First-principles data

ordered Mg0.4Cd0.4Zn0.2Se in Imm2 was studied in LDA, where its reciprocal of the direction-averaged inverse hole effective mass equals 0.303 m_e.

Rb2KTlCl4 in P2/m was studied in MACE-MPA-0 (machine-learned potential), where its lowest optical phonon frequency at Γ (imaginary shown as negative) equals 26.71 cm⁻¹.

CaMnCoP2 in I-4m2 was studied in PBEsol, where its lowest optical phonon frequency at Γ (imaginary shown as negative) equals 200.3 cm⁻¹.

Within optB88-vdW, W2STe2Se in Cm is found to have a heat of formation of -0.36 eV atom⁻¹.

Within HSE06, Pb2H2O2ClBr in P3m1 is found to have a mean atomic volume of 19.8 Å3/atom.

LaTaAs2 in R-3m (same cell size and shape as LaHfAs2) was studied in optB88-vdW, where its mean density of states in a window of roughly ±0.2 eV centred on EF equals 0.467 states/eV per atom and its mean carrier speed at the Fermi energy equals 3.702 10⁵ m/s.

Within MACE-MPA-0 (machine-learned potential), Mg3Ga in I4/mmm (remark: without LO-TO splitting) is found to have a highest Γ-point phonon frequency of 238 cm⁻¹.

Within HSE06, RbMgRhCl6 in P312 is found to have a computed lowest direct band-gap energy E_dir of 3.635 eV.

Ga2B2N3As in Cm was studied in PET-OMat-S (machine-learned potential), where its lowest optical phonon frequency at Γ (imaginary shown as negative) equals -200.0 cm⁻¹.

Pd2CoNi in C2/m was studied in r2SCAN, where its mean density of states in a window of roughly ±0.2 eV centred on EF equals 0.658 states/eV per atom, its mean carrier speed at the Fermi energy equals 3.635 10⁵ m/s, its spin polarization near EF equals -60.35 % and its highest spin moment of any atom equals 2.130 μB.

Hf4AuGa in I422 was studied in PET-MAD-S 1.6 (machine-learned potential) (remark: without LO-TO splitting), where its highest Γ-point phonon frequency equals 236 cm⁻¹.

Within HSE06, CaCu2GeSi in I4mm is found to have a mean density of states in a window of roughly ±0.2 eV centred on EF of 0.262 states/eV per atom.